Computed values

| formula | space group | case | functional | remark | result | expt. |
|---|---|---|---|---|---|---|
| BiCl3 | - | free-standing 2D crystal | HSE06 | - | calculated minimum vertical band gap 4.335 eV | - |
| PbWS2Te2 | P3m1 | - | LDA | - | volume per atom 22.8 A^3/atom | - |
| CsSnIBr2 | P4/mmm | +1% uniaxial strain along [110] | r²SCAN | - | avg. transverse strain ε_T -0.311 % | - |
| Sn5Ba | P6/mmm, #191 | - | PBEsol | - | volume per atom 29.0 A^3/atom | - |
| HfSnS3O | Cm | +3.6% uniaxial strain along [010], other dimensions held | r²SCAN | - | CBM effective mass 0.43 mₑ | - |
| In4Ag4Se7S | R3m, #160 | - | PBEsol | - | formation energy -0.33 eV per atom | - |
| SnO2 | Pccn, #56 | - | r²SCAN | - | calculated minimum vertical band gap 1.201 eV | SnO2 (rutile, P42/mnm): band gap 3.5 eV |
| W2GaCuO8 | P2, #3 | -2.4% [001] uniaxial strain | r²SCAN+D3(BJ) | - | E_strain 4.561 meV atom⁻¹; stress along the uniaxial loading direction (positive for tension) -5.670 GPa | - |
| ordered Hf0.5Ti0.5N | P-6m2, #187 | +2.25% shear, axes [11-20] and [1-100] | r²SCAN | doubtful | average v_F 4.205 10⁵ m/s | - |
| Ga3AlN3Sb | P3m1 | - | MACE-MPA-0 (machine-learned potential) | doubtful: it relaxed to a cell whose proportions differ from the given one's by over 8% | polycrystalline shear modulus in the Voigt-Reuss-Hill approximation 38.81 GPa; Hill Young's modulus E_H 102.5 GPa; elastic stiffness constant C11 162.9 GPa; elastic stiffness constant C12 56.70 GPa; elastic stiffness constant C13 68.69 GPa; elastic stiffness constant C33 147.4 GPa | - |
| Co3NiPt4 | Im-3m | - | BLYP | - | net magnetization 1.01 μB per atom | - |
| bcc Au | - | - | revTPSS | - | DOS at E_F 0.283 states/eV per atom; average v_F 14.17 10⁵ m/s; elastic stiffness constant C11 166.7 GPa; elastic stiffness constant C12 175.4 GPa; elastic stiffness constant C44 80.07 GPa | - |
| Lu2Si3N4O3 | P-42_1m, #113 | - | MACE-MPA-0 (machine-learned potential) | - | bulk modulus B_0 154 GPa | - |
| W2SO9 | Cmmm, #65 | - | SCAN | doubtful | electronic density of states near the Fermi level (within about 0.4 eV) 0.123 states/eV per atom | - |
| NiIrCa2O6 | P2_1/c, #14 | - | PBE+U | - | volume per atom 11.7 A^3/atom | - |
| MgKBO3 | P6_3/mmc, #194 | - | LDA | - | CBM effective mass 0.45 mₑ | - |
| ordered Mg0.5Zn0.5O | P3m1, #156 | - | PBEsol | - | formation energy -2.10 eV per atom | - |
| NbTaO5 | P1, #1 | ordered P1 structure with 67% unlike-atom pairs | rSCAN | doubtful: it includes the strain energy of another functional's geometry | formation energy -2.93 eV per atom | - |
| Zn2CdS2Se | P3m1, #156 | biaxially strained by -1.2% in the (0001) plane | PBE+D3(BJ) | - | CBM effective mass 0.13 mₑ | - |
| ordered In0.75Ga0.25N | P3m1, #156 | at the lattice parameters of In3ScN4 | SevenNet-0 (machine-learned potential) | - | lowest ω_opt(Γ) (< 0 if imaginary) 62.08 cm-1 | - |
| ordered In0.5Ga0.5Se | R3m, #160 | - | LDA (VWN) | doubtful: the gap is so narrow that the bands may be crossed or inverted | calculated minimum vertical band gap 0.131 eV | - |
| ReSSe | R3m, #160 | - | rev-vdW-DF2 | - | elastic stiffness constant C13 33.19 GPa; elastic stiffness constant C33 51.51 GPa; elastic stiffness constant C44 7.71 GPa; ν_VRH 0.298 | - |
| Ca3La3Sn2 | Pmmm | - | PET-MAD-S 1.6 (machine-learned potential) | - | formation energy -0.48 eV per atom | - |
| KBiHf2O6 | Pmm2 | -3% uniaxial strain along [010] | SevenNet-0 (machine-learned potential) | - | E_strain 7.317 meV atom⁻¹; stress along the uniaxial loading direction (positive for tension) -5.420 GPa | - |